HISS run on wurtzite gallium mononitride (P6₃mc), substitutional In on the Ga site neighboring a N interstitial, total magnetic moment 2 μB for q = +1 and 1 μB for q = 0, metastable configuration at q = 0 (remark: the pair isn't bound at some charges; such values missed their lab check) finished: PL FWHM (0 K, electron capture, initial charge +1) = 0.33 eV, free-to-bound emission linewidth at 0 K (hole capture in charge state 0) = 0.50 eV
r2SCAN + one-dimensional multiphonon theory with HSE06 coupling run on 4H-carborundum, substitutional N on the C site neighboring substitutional O on the C site, hh configuration (hexagonal C site + hexagonal C site), total magnetic moment 1 μB for q = +2 and 0 μB for q = +1, metastable configuration for q = +1 (remark: the pair isn't bound at some charges; from an extrapolated curve; such values missed their lab check badly, and real capture can be far faster) finished: direct non-radiative multiphonon capture cross-section for holes at room temperature, defect initially in charge state +1 = 2.7e-18 cm²
TASK on r2SCAN geometries run on GaAlAs2 (P-4m2) with Cd on 12.5% of the Al sites (1.4×10²¹ cm⁻³), ordered alloy, periodic array of neutral dopants, at the undoped r2SCAN lattice, no spin-orbit coupling (remark: not checked against measurements) finished: free-hole-to-acceptor ratio p/NA = 1
optB88-vdW on rev-vdW-DF2 geometries run on bare MgO(100), ordered monolayer of the sulfonic acid C10H5F17O3S (R-SO3H → RSO3* + H*, R = 1H,1H,2H,2H-perfluorodecyl, H* on a surface anion), 2.84 molecules per nm², 1 per cell (remark: not checked against measurements) finished: reaction energy per molecule relative to the uncoated surface and gas-phase molecules (negative = favorable) = -3.26 eV
HISS run on V_O with 2 added F near the m-HfO₂(001)/a-SiO₂ interface, a-SiO₂ side of interface 1, d = 2.0 Å (remark: one site in one model; shallow levels aren't counted) finished: stable charge across the gap of monoclinic HfO2 = 0.00 e
transition-state theory on r2SCAN+rVV10 run on Si₂₂C₂₂O₃₃H₆₆ model of organosilicate glass (SiCOH) with a methyl-to-silicon ratio of 1, one Kr atom, at the bottleneck in one periodic cell, closest contact 2.79 Å between Kr of the gas and H of the glass, opening centred 1.75 Å from the nearest atom of the undisturbed structure (remark: not checked against measurements; the glass is a bond-switching model; the barrier is only a lower bound for its path; one of the path's saddles is unconfirmed, so the barrier may be too low; uncertain by an order of magnitude or more; a real film may be far more permeable) finished: log₁₀ gas permeability in mol·m/(m²·s·Pa), that cell, dilute limit, 25 °C = -18.5, log₁₀ gas permeability in mol·m/(m²·s·Pa), that cell, dilute limit, 200 °C = -16.8, log₁₀ gas permeability in mol·m/(m²·s·Pa), that cell, dilute limit, 400 °C = -16.0
PBEsol on HSE06 geometries run on zinc-blende GaAs (F-43m), O on As's site next to Se on As's site, charge +1, spin 1/2, about Cs symmetry, nucleus: Se with 4 Ga at 2.54 to 2.58 Å, part of the defect, 2.58 Å from the atom with the most spin (remark: this charge is never the stable one; the isotropic part lacks core polarization; in a test radical the isotropic part was over 25% off the all-electron value) finished: isotropic part of the ⁷⁷Se hyperfine interaction = 68.4 MHz, axial part b of the ⁷⁷Se hyperfine interaction (A∥ = a_iso + 2b) = 20.0 MHz
CCSD(T)//ωB97X-D3(BJ) run on gaseous Nb(vinyl)Cl4, name: tetrachloro(vinyl)niobium (remark: not checked against measurements) finished: vertical ionization energy = 10.35 eV, adiabatic IE with rearrangement upon ionization = 8.56 eV, vertical EA = 2.44 eV, adiabatic electron affinity (AEA) = 2.86 eV, vertical detachment energy (VDE) of the anion = 3.07 eV
LAK on r2SCAN geometries run on MgZnO2 (Pmc21) with H on 3.12% of the O sites (1.3×10²¹ cm⁻³), ordered alloy, periodic array of neutral dopants, site beside 2 Mg and 2 Zn, at the undoped r2SCAN lattice, site symmetry m, no spin-orbit coupling (remark: the same calculation in HSE06 missed its lab check; another form is close in energy, and other methods may prefer it) finished: calculated doping-induced band gap change between the host-like band edges = 0.232 eV
rev-vdW-DF2 run on SiH3SiH2SiH2 adsorbed on Si-terminated MnP-type RhSi(011) (axes b < a < c) precovered with 4.4 PF3 per nm², 1.58 nm² cell finished: shortest Si–Rh bond length between adsorbate and surface = 2.35 angstrom, shortest bond from adsorbate Si to surface Si = 2.58 angstrom, shortest H–Si bond length between adsorbate and surface = 1.77 angstrom, longest Si-H bond length in the adsorbate = 1.65 angstrom, d_max(Si-Si) within the adsorbate = 2.38 angstrom
r²SCAN run on RuSi (ruthenium monosilicide) (Pm3̄m), under (001)[100] shear, all other stress components relaxed finished: linear-elastic shear modulus = 75 GPa
r2SCAN+rVV10//rev-vdW-DF2 run on dissociation SiH₄* → SiH₃* + H* on the mixed Ni/Si-terminated NiSi(111) surface precovered with 1.9 dmap per nm², 1.54 nm² cell, dmap: 1-dimethylamino-2-propoxide (remark: the same calculation in rev-vdW-DF2 missed its lab check on clean surfaces' barriers; the layer has a lower arrangement that the search missed; it binds differently on the clean surface; the clean surface's cell may differ in width; the clean surface's value is doubtful) finished: change in apparent activation energy relative to the clean surface, both measured from the gas phase = 0.06 eV
B3LYP-D4/C-PCM run on first intermediate in the aqueous cleavage of the Si-Ge bond of SiF₃-Ge(GeH₃)₃ (a cluster model of SiGe) by F⁻, 3 further explicit waters, etchant at 1 mol/L, associative path; at this point: adduct finished: distance between the central Si and the leaving Ge = 2.394 angstrom
DD-PBE0 on HSE06 geometries run on hexagonal boron nitride, B antisite on the N site neighboring a B antisite on the N site, at the measured lattice, charge +1, spin 1/2, about Cs symmetry, nucleus: B with 3 N at 1.40 to 1.43 Å, 3.83 Å from the atom with the most spin finished: isotropic component of the boron-11 hyperfine interaction = -3.64 MHz, axial part b of the boron-11 hyperfine tensor (where A∥ = a + 2b) = 0.63 MHz, CQ(¹¹B) = 3.93 MHz, Voronoi spin population of the atom = 0.000 electrons
harmonic transition-state theory on optB88-vdW//rev-vdW-DF2 run on CH₂CCH₂O* dissociation to CHCCH₂O* + H* at the (0001) surface of cobalt (remark: the same calculation in rev-vdW-DF2 missed its lab check on barriers) finished: base-10 logarithm of the forward reaction rate constant in s⁻¹ at 200 °C = 10.0, base-10 logarithm of the forward reaction rate constant in s⁻¹ at 300 °C = 10.5, base-10 logarithm of the forward reaction rate constant in s⁻¹ at 400 °C = 10.8, log10(k_rev/s⁻¹) at 300 °C, per site at unit coverages = 5.2
r2SCAN+rVV10//rev-vdW-DF2 run on reaction Ti(N(CH3)2)3(Cp)* + H* → Ti(N(CH3)2)2(Cp)* + HN(CH3)2* on Si/Ti-terminated C54-TiSi2(131) (axes a < b < c) (remark: the same calculation in rev-vdW-DF2 missed its lab check; an adsorbate's ring lies on the surface, and has nearly left its metal; only an estimate, as no saddle converged) finished: reaction barrier referenced to the separately adsorbed reactants = 1.01 eV